First-principles data

1. Ti6FeAs2 in P-62m: DFT (r2SCAN) DOS at EF 0.61 per eV per atom
2. ScRuIn2 in Cmcm, No. 63: DFT (r2SCAN) DOS at EF 0.41 per eV per atom
3. Ag2AuF3 in C2/m, No. 12: DFT (r2SCAN) DOS at EF 0.23 per eV per atom
4. Zr13Co2 in P-1, No. 2: DFT (r2SCAN) DOS at EF 0.99 per eV per atom
5. Mg2MoPt9 in P4/mmm, No. 123: DFT (r2SCAN) DOS at EF 0.70 per eV per atom
6. Pt5Ga2 in Pnma, No. 62: DFT (r2SCAN) DOS at EF 0.43 per eV per atom
7. Sr6Ir2In in Immm, No. 71: DFT (r2SCAN) DOS at EF 0.39 per eV per atom
8. SrLaMg4Pt2 in Amm2, No. 38: DFT (r2SCAN) DOS at EF 0.58 per eV per atom
9. Sc2CoP in P21/m, No. 11: DFT (r2SCAN) DOS at EF 0.33 per eV per atom
10. Nb14PtSn in Cmmm, No. 65: DFT (r2SCAN) DOS at EF 0.90 per eV per atom
11. La2FeCo in R3m, No. 160: r2SCAN+rVV10 DOS at EF 0.65 per eV per atom
12. LuRhGe in Pnma, No. 62: DFT (r2SCAN) DOS at EF 0.34 per eV per atom